Computed values

WC predicts that orthorhombic Ni7Cu5 (#25) has a near-Fermi-level density of states (DOS, window half-width ≈ 0.4 eV) of 1.190 states/eV per atom, a DOS spin polarization near E_F of -43.15 % and a largest local spin magnetic moment μ_spin of 0.489 μ_B.